DFT results

r²SCAN predicts that the tetragonal O4 Tm1 V1 (101) surface (space group I4_1/amd) (top layer Tm, then 2 O, from the bulk band edges) (remark: 4f levels left out) has an EA of 2.92 eV.
r2SCAN+rVV10 predicts that the tetragonal ordered Mg0.25Cd0.5Zn0.25Te (110) surface (space group I-4) (top layer CdZnTe2, then Te, from the bulk band edges) has an EA of 3.98 eV.
r²SCAN predicts that the tetragonal Ge5 Ir4 (104) surface (space group P-4c2) (top layer Ge, then 2 Ge, from the bulk band edges) has an EA of 4.37 eV.
r²SCAN predicts that the (02-21) surface of Cu3VTe3S (space group R3m) (ending in Cu over 2 Cu, from the bulk band edges) has an EA of 4.79 eV.
r²SCAN gives the triclinic Gd3 La5 O12 (01-1) surface (space group P1) (top layer LaO, then O, from the bulk band edges) an EA of 0.47 eV.
r²SCAN predicts that the orthorhombic Ge1 O2 (010) surface (space group Pna2_1) (top layer O, then Ge, O and O, from the bulk band edges) has an EA of 5.35 eV.
HSE06 predicts that the orthorhombic In1 K2 Na1 Sb2 (010) surface (space group Cmce) (top layer K, then Sb, from the bulk band edges) has an EA of 1.40 eV.
r²SCAN gives the orthorhombic Ge2 Sr1 (100) surface (space group Pnma) (top layer Sr, then Ge, from the bulk band edges) an EA of 2.82 eV.